Simulation summary

DFT (PBEsol) predicts that Ag5CuSn2 (Pm) has a cell volume per atom of 17 Å^3/atom.

DFT (PBE) predicts that HfTa3C4 (Pm-3m, cubic) has a cell volume per atom of 12 Å^3/atom.